Calculated properties

| formula | space group | system | theory | remark | result | measured |
|---|---|---|---|---|---|---|
| Ba2AgGa3 | Fmmm | K-on-Ba substitution (K_Ba) (next to 2 Ag and 10 Ga), on 1 of 8 sublattice sites | PBEsol | - | density of states within about 0.4 eV of the Fermi energy 0.721 states/eV per atom | - |
| PdPt3Cu4 | Im-3m | - | HSE06 | doubtful: the average over energy may be far from the value at the Fermi level itself, and can even change the other way | density of states within about 0.4 eV of the Fermi energy 0.682 states/eV per atom | - |
| Mo3Ir | Pm-3n | - | HSE06 | - | density of states within about 0.4 eV of the Fermi energy 0.921 states/eV per atom | - |
| NdNi2P2 | I4/mmm | - | r²SCAN | - | density of states within about 0.4 eV of the Fermi energy 0.525 states/eV per atom; spin polarisation near the Fermi level 28.75 %; largest single-site spin moment (m_max) 2.743 μB | - |
| Au7AgGa2Sb2 | I4/mmm | - | r²SCAN | - | density of states within about 0.4 eV of the Fermi energy 0.379 states/eV per atom | - |
| YMn7O12 | Im-3 | neutral Mn vacancy (4-fold site), 40-atom cell | BEEF-vdW | not the ground state | density of states within about 0.4 eV of the Fermi energy 0.229 states/eV per atom; spin polarisation near the Fermi level 65.54 %; total spin moment per cell 49 μB; largest single-site spin moment (m_max) 3.849 μB | - |
| Mg5PtZn4 | P4/mmm | neutral Pt-on-Zn antisite (8-fold site), 40-atom cell | HSE06 | - | density of states within about 0.4 eV of the Fermi energy 0.257 states/eV per atom | - |
| Ca2Ni3P4 | P-4m2 | - | PBEsol | - | density of states within about 0.4 eV of the Fermi energy 0.484 states/eV per atom | - |
| LaMoN2 | P4/mmm | - | LAK | - | density of states within about 0.4 eV of the Fermi energy 0.327 states/eV per atom | - |
| Ni2AgCuAl6 | P3m1 | neutral Ni vacancy defect (v_Ni) (site 1 of 2), periodic cell with 40 atoms | WC | - | density of states within about 0.4 eV of the Fermi energy 0.221 states/eV per atom | - |
| Hf6C3N2O | P-1 | neutral C vacancy defect (v_C) (site 2 of 2), periodic cell with 36 atoms | HSE06 | - | density of states within about 0.4 eV of the Fermi energy 0.235 states/eV per atom | - |
| TiWO4 | Pnc2 | - | vdW-DF-cx | - | density of states within about 0.4 eV of the Fermi energy 0.650 states/eV per atom | - |
| ScNi2Al2 | P4/nmm | Lu-on-Sc substitution (Lu_Sc), on 1 of 8 sublattice sites | HISS | - | density of states within about 0.4 eV of the Fermi energy 0.435 states/eV per atom | - |
| NbPd5 | C2/m | - | HSE06 | - | density of states within about 0.4 eV of the Fermi energy 0.571 states/eV per atom | - |
| Ti3Nb13 | Amm2 | Sc-on-Ti substitution (Sc_Ti) (next to 12 Nb and 2 Ti), on 1 of 6 sublattice sites | r2SCAN+SOC | - | density of states within about 0.4 eV of the Fermi energy 1.401 states/eV per atom | - |
| LaCu7O12 | Im-3 | - | SOGGA11 | - | density of states within about 0.4 eV of the Fermi energy 0.466 states/eV per atom | - |
| TiF3 | Pm-3m | O substituting for F, 1 in 24 | r²SCAN | - | density of states within about 0.4 eV of the Fermi energy 0.382 states/eV per atom; spin polarisation near the Fermi level 99.64 %; total spin moment per cell 7 μB; largest single-site spin moment (m_max) 0.813 μB | - |
| Hf2VCN2 | P3m1 | Ti-on-Hf substitution (Ti_Hf) (next to 6 N), on 1 of 8 sublattice sites | r²SCAN | doubtful: the cells may differ in a second way, such as a distortion that only some of them made, so their differences needn't come from the stated change | density of states within about 0.4 eV of the Fermi energy 0.346 states/eV per atom | - |
| NbV2 | Fd-3m | - | rSCAN | - | density of states within about 0.4 eV of the Fermi energy 1.282 states/eV per atom | - |
| BaIrO5 | P-1 | - | r2SCAN+D3(BJ) | - | density of states within about 0.4 eV of the Fermi energy 0.565 states/eV per atom | - |
| NiAu4Zn3 | P4/mmm | - | WC | - | density of states within about 0.4 eV of the Fermi energy 0.453 states/eV per atom | - |
| La3RuTe2 | I4/mmm | - | r²SCAN | - | density of states within about 0.4 eV of the Fermi energy 0.435 states/eV per atom | - |
| Ti4AuN3 | P6_3/mmc | Cl-on-N substitution (Cl_N) (site 1 of 2), with 16.7% chlorine | HSE06 | - | density of states within about 0.4 eV of the Fermi energy 0.402 states/eV per atom | - |
| Ti3TaAl2C2 | P3m1 | - | PBEsol | - | density of states within about 0.4 eV of the Fermi energy 0.373 states/eV per atom | - |
| D03 Mn3Si | - | - | HSE06 | - | density of states within about 0.4 eV of the Fermi energy 0.321 states/eV per atom; spin polarisation near the Fermi level -90.16 %; largest single-site spin moment (m_max) 1.316 μB | ordered moment 1.72 μB (D0_3, for Mn, 4.2 K, C site) |
| Ti2PtPdGa2 | P-6m2 | - | WC | - | density of states within about 0.4 eV of the Fermi energy 0.698 states/eV per atom | - |
| YSi3 | I4/mmm | In substituting for Y (17-fold site), 1 in 8 | OFR2 | - | density of states within about 0.4 eV of the Fermi energy 0.352 states/eV per atom | - |
| Hf3ZrN2 | P-3m1 | neutral Zr interstitial, 36-atom cell | r2SCAN+SOC | - | density of states within about 0.4 eV of the Fermi energy 0.497 states/eV per atom | - |
| LaNi2Al3 | P6/mmm | Y-on-La substitution (Y_La), on 1 of 9 sublattice sites | HSE06 | - | density of states within about 0.4 eV of the Fermi energy 0.480 states/eV per atom | - |
| Nb2GaC MAX phase | P6_3/mmc | Fe-on-Ga substitution (Fe_Ga), with 12.5% iron | PBEsol | - | density of states within about 0.4 eV of the Fermi energy 0.426 states/eV per atom; spin polarisation near the Fermi level -2.94 %; largest single-site spin moment (m_max) 2.650 μB | - |
| fcc Ir | Fm-3m | - | PBEsol | - | density of states within about 0.4 eV of the Fermi energy 0.926 states/eV per atom | - |
| Hf4CuGa | P4/mcc | neutral Cu vacancy, 24-atom cell | rev-vdW-DF2 | - | density of states within about 0.4 eV of the Fermi energy 1.030 states/eV per atom | - |